Relaxed structures from a DFT study of one impact of a neutral 25 eV Ar atom on β-Si3N4(0001) with 6.0 NH2 and 6.0 NH per nm², after 4.0 exchanges per nm² of NH2 for F; incident along the normal, on a line that passes 1.43 Å from F 0.2 Å below the top and 1.64 Å from H 0.8 Å below the top

They can include metastable forms, forms that only their symmetry keeps from distorting, and reference structures, such as a clean host or a free molecule. Many lattices were held, and may come from another functional. Learned potentials proposed many of the starting structures, and made any amorphous part.

A slab (6 F, 33 H, 63 N and 45 Si atoms), relaxed in r2SCAN with the first 60 atoms held:
147
Lattice="-6.5791 11.3953 0 -6.5791 -11.3953 0 0 0 23.3" pbc="T T F"
H -6.299 -6.236 2
H -8.83 -2.822 2
H -4.608 -2.337 2
H -2.251 0.976 2
H -6.299 1.361 2
H -11.187 1.461 2
H -8.83 4.775 2
H -4.608 5.26 2
H -6.299 8.957 2
H -7.236 -8.669 2.36
H -8.612 -5.731 2.36
H -3.89 -4.592 2.359
H -2.033 -1.933 2.36
H -7.236 -1.072 2.36
H -10.469 -0.794 2.359
H -8.612 1.866 2.36
H -3.89 3.005 2.359
H -7.236 6.525 2.36
N -6.782 -9.003 3.197
N -4.386 -7.597 3.197
Si -5.427 -6.218 3.197
N -8.549 -5.171 3.197
N -4.406 -4.818 3.197
Si -9.251 -3.586 3.197
Si -5.059 -1.591 3.197
N -6.782 -1.406 3.197
N -1.97 -1.372 3.197
N -10.985 -1.02 3.197
N -4.386 0 3.197
Si -2.672 0.213 3.197
Si -5.427 1.379 3.197
Si -11.638 2.207 3.197
N -8.549 2.426 3.197
N -4.406 2.779 3.197
Si -9.251 4.011 3.197
Si -5.059 6.006 3.197
N -6.782 6.191 3.197
N -4.386 7.597 3.197
Si -5.427 8.975 3.197
Si -7.731 -8.975 4.649
N -6.376 -6.19 4.649
Si -8.099 -6.006 4.649
Si -3.907 -4.011 4.649
N -2.193 -3.798 4.649
N -8.752 -2.778 4.649
N -4.609 -2.426 4.649
Si -1.52 -2.207 4.649
Si -7.731 -1.378 4.649
Si -10.487 -0.213 4.649
N -8.772 0 4.649
N -2.173 1.02 4.649
N -11.188 1.372 4.649
N -6.376 1.406 4.649
Si -8.099 1.591 4.649
Si -3.908 3.586 4.649
N -2.193 3.798 4.649
N -8.752 4.818 4.649
N -4.609 5.171 4.649
Si -7.731 6.218 4.649
N -6.376 9.003 4.649
N -6.803 -9.011 6.102
N -4.393 -7.598 6.112
Si -5.426 -6.208 6.104
N -8.532 -5.182 6.102
N -4.407 -4.802 6.101
Si -9.245 -3.6 6.094
Si -5.066 -1.584 6.093
N -6.796 -1.41 6.105
N -1.954 -1.38 6.101
N -10.978 -1.008 6.106
N -4.383 0.005 6.112
Si -2.663 0.205 6.104
Si -5.416 1.391 6.093
Si -11.655 2.209 6.094
N -8.539 2.416 6.105
N -4.402 2.799 6.103
Si -9.255 4.001 6.092
Si -5.071 6.001 6.105
N -6.797 6.18 6.101
N -4.382 7.591 6.113
Si -5.417 8.977 6.092
N -8.773 -2.778 7.544
N -4.585 -2.397 7.539
N -11.18 1.389 7.543
N -6.364 1.39 7.543
N -8.793 4.825 7.537
N -6.361 8.966 7.538
Si -7.744 -8.991 7.572
N -6.364 -6.2 7.558
Si -8.078 -6.007 7.571
Si -3.91 -3.991 7.56
N -2.193 -3.799 7.644
Si -1.5 -2.216 7.559
Si -7.738 -1.392 7.571
Si -10.493 -0.199 7.572
N -2.188 1.015 7.558
Si -8.082 1.591 7.571
Si -3.917 3.605 7.572
N -4.609 5.185 7.559
Si -7.747 6.205 7.559
N -8.771 0.001 7.681
N -2.194 3.8 7.681
N -4.452 -4.839 8.936
N -6.716 -1.444 8.945
N -1.968 -1.323 8.933
N -11.048 -1.059 8.947
N -8.548 2.503 8.945
N -6.742 6.159 8.935
N -6.728 -9.013 8.957
Si -5.446 -6.217 9.035
N -8.568 -5.118 8.957
Si -9.281 -3.578 8.978
Si -5.028 -1.573 8.981
Si -2.661 0.227 9.034
Si -5.417 1.346 8.976
Si -11.616 2.234 8.975
N -4.442 2.736 8.959
Si -9.281 4.03 8.98
Si -5.051 5.991 9.036
Si -5.429 8.94 8.981
N -4.39 -7.586 9.141
N -4.375 0 9.143
N -4.391 7.59 9.148
H -7.069 -8.341 9.652
H -8.979 -5.75 9.652
H -3.688 2.696 9.653
H -4.036 -4.518 9.806
H -1.893 -1.842 9.804
H -7.18 -1.178 9.809
H -10.585 -0.79 9.812
H -8.547 1.968 9.81
H -7.229 6.359 9.804
F -8.804 -2.754 10.271
F -4.561 -2.378 10.285
F -6.37 1.325 10.269
F -11.123 1.428 10.274
F -8.812 4.839 10.282
F -6.377 8.94 10.277
N -6.41 -6.324 10.453
N -2.267 1.112 10.453
N -4.476 5.208 10.453
H -7.025 -5.547 10.669
H -1.287 1.261 10.667
H -4.843 4.287 10.668
H -5.903 -6.628 11.279
H -2.784 0.83 11.28
H -4.468 5.799 11.28
